Simulation summary

| Formula | Symmetry | Theory | Remark | Result | experiment |
|---|---|---|---|---|---|
| BaSnO3(100) deposited on CuGaTe2(110), coincidence cell 2 | - | r²SCAN+rVV10 with HSE06 band edges | - | ΔE_v (BaSnO3 relative to CuGaTe2) -2.58 eV; ΔE_c (BaSnO3 relative to CuGaTe2) -1.19 eV | - |
| Ni2Si(001)/LiAlGe(110) interface | - | r²SCAN+rVV10 | this method failed a lab check: work of separation | W_sep 2.33 J/m² | - |
| In(101) coating on Li3PO4(110) | - | r²SCAN+rVV10 | this method failed a lab check: a work of adhesion's change between two substrates | W_sep 0.320 J/m²; W_ad (capped at 2γ_metal) 0.322 J/m²; Young–Dupré contact angle 112 ° | - |
| Fm-3m Co2FeAl(111) on R-3m KSmS2(0001) | - | r²SCAN+rVV10 | - | d_min (film–substrate) 2.79 Å; interface dipole potential 3.53 eV | - |
| Ba3P4(010)/Ba2ZnN2(001) interface | - | r²SCAN+rVV10 | - | W_sep 0.650 J/m²; d_min (film–substrate) 2.54 Å; interface dipole potential 0.509 eV | - |
| NaO(10-10) deposited on MgO(100) | - | r²SCAN+rVV10 with HSE06 band edges | - | ΔE_v (NaO relative to MgO) 0.656 eV; ΔE_c (NaO relative to MgO) -2.06 eV | - |
| Ni(111)–single-layer Sb2Te3 interface | - | r²SCAN+rVV10 with HSE06 band edges | this method failed a lab check: a barrier's change between two contacts, against spectra | Schottky barrier height for electrons -0.232 eV; Schottky barrier height for holes 0.966 eV | - |
| SnTe(100) deposited on BaSi2O5(100), coincidence cell 2 | - | r²SCAN+rVV10 with HSE06 band edges | - | ΔE_v (SnTe relative to BaSi2O5) 4.19 eV; ΔE_c (SnTe relative to BaSi2O5) -2.24 eV | - |
| film of TiN on Ge(001) | - | r2SCAN | - | γ_int 1.83 J/m² | - |
| GdGaO3(110) deposited on TiO2(101) [P4_2/mnm] | - | r²SCAN+rVV10 with HSE06 band edges | 4f levels left out | ΔE_v (GdGaO3 relative to TiO2) -1.52 eV; ΔE_c (GdGaO3 relative to TiO2) 0.933 eV | - |
| Co3O4(110) deposited on InP(110) | - | r²SCAN+rVV10 with HSE06 band edges | - | ΔE_v (Co3O4 relative to InP) -0.665 eV; ΔE_c (Co3O4 relative to InP) 1.15 eV | - |
| Im-3m Na(110) on P63/m PrBr3(10-10) | - | r²SCAN+rVV10 with HSE06 band edges | this method failed a lab check: a barrier's change between two metals on one substrate; 4f levels left out | Schottky barrier height for electrons 0.252 eV; Schottky barrier height for holes 4.06 eV | - |
| P63/mmc Re(10-10) on C2/c ZnSiO3(100) | - | r²SCAN+rVV10 | - | d_min (film–substrate) 2.23 Å; interface dipole potential 0.956 eV | - |
| PdCu3(100)/SrH2(100) interface | - | r²SCAN+rVV10 | - | d_min (film–substrate) 1.67 Å; interface dipole potential 1.64 eV | - |
| CoAl on InGaP2(110) | - | r2SCAN | - | γ_int 1.32 J/m² | - |
| Mg(0001)/RuO2(100) interface, coincidence cell 3 | - | r²SCAN+rVV10 | - | W_sep 4.18 J/m²; d_min (film–substrate) 1.90 Å; contact potential difference Φ(Mg) − Φ(RuO2) -1.98 eV | - |
| LaTaO4(100)/NiF2(100) interface, coincidence cell 2 | - | r²SCAN+rVV10 | - | W_sep 0.876 J/m²; d_min (film–substrate) 2.02 Å; interface dipole potential -1.73 eV | - |
| Pt6Cu5Ge | Cmmm | r2SCAN | - | calculated E_g 0.00 eV | - |
| orthorhombic BiVO4(001)/AgCoO2(0001) interface | - | r²SCAN+rVV10 | - | W_sep 0.811 J/m²; d_min (film–substrate) 2.08 Å; interface dipole potential 0.660 eV | - |
| AlGaN (Al fraction 0.75)/InGaN (In fraction 0.125) on GaN(0001) | - | HSE06 + SOC | this method failed a lab check: barrier for holes | ΔE_v (Al0.75Ga0.25N relative to In0.125Ga0.875N) -0.554 eV | - |
| InGaP (In fraction 0.5)/In0.3125Al0.125Ga0.5625As on GaAs(001) | - | HSE06 + SOC | - | ΔE_c (In0.3125Al0.125Ga0.5625As relative to In0.5Ga0.5P) -0.317 eV; ΔE_v (In0.5Ga0.5P relative to In0.3125Al0.125Ga0.5625As) -0.533 eV; calculated E_g(In0.5Ga0.5P) 1.94 eV; calculated E_g(In0.3125Al0.125Ga0.5625As) 1.09 eV | - |
| MgSiN2(100) with a TaP(001) overlayer | - | r²SCAN+rVV10 with HSE06 band edges | this method failed a lab check: a barrier's change between two metals on one substrate | Schottky barrier height for electrons 2.70 eV; Schottky barrier height for holes 2.89 eV | - |
| Au(110)/KSmS2(0001) interface, coincidence cell 3 | - | r²SCAN+rVV10 | - | d_min (film–substrate) 3.27 Å; interface dipole potential 2.77 eV | - |
| I4/mcm Ta2Si(112) on F-43m CdSe(111)A | - | r²SCAN+rVV10 with HSE06 band edges | this method failed a lab check: a barrier's change between two metals on one substrate | Schottky barrier height for electrons -0.0397 eV; Schottky barrier height for holes 1.43 eV | - |
| UBaSi2O8(010) | No. 63 | r2SCAN | - | E_surf 0.36 J/m² | - |
| ZnSe/Ge on MgS(110) | - | HSE06 + SOC | - | ΔE_v (ZnSe relative to Ge) -1.56 eV; calculated E_g(ZnSe) 2.32 eV; calculated E_g(Ge) 0.713 eV | the interface of Ge with ZnSe: valence band offset = 1.4 eV (Ge's edge is the higher, Ge overlayer on f substrate, photoemission) |
| AlGa3N4(010) [wurtzite (11-20)] with a Bi4Se3(0001) overlayer | - | r²SCAN+rVV10 with HSE06 band edges | this method failed a lab check: a barrier's change between two metals on one substrate | Schottky barrier height for electrons 1.91 eV; Schottky barrier height for holes 1.82 eV | - |
| F-43m InP(110) on Imma Zn2SnO4(010) [spinel (110)] | - | r²SCAN+rVV10 with HSE06 band edges | - | ΔE_v (InP relative to Zn2SnO4) 1.58 eV; ΔE_c (InP relative to Zn2SnO4) 0.144 eV | - |
| SrHBr(001)/monoclinic Ga2O3(100) interface | - | r²SCAN+rVV10 | - | W_sep 0.297 J/m²; d_min (film–substrate) 2.98 Å; interface dipole potential -0.282 eV | - |
| I4/mmm MoSi2(001) on P-1 HfZrO4(001) [baddeleyite (001)] | - | r²SCAN+rVV10 | - | d_min (film–substrate) 1.71 Å; interface dipole potential 0.746 eV | - |
| LaScO3(100)/MgAl2O4(110) interface | - | r²SCAN+rVV10 | - | W_sep 2.83 J/m²; d_min (film–substrate) 1.80 Å; interface dipole potential -0.632 eV | - |
| PbZrO3(100) with a Pd20Te7(01-12) overlayer | - | r²SCAN+rVV10 with HSE06 band edges | this method failed a lab check: a barrier's change between two metals on one substrate | Schottky barrier height for electrons 2.00 eV; Schottky barrier height for holes 1.53 eV | - |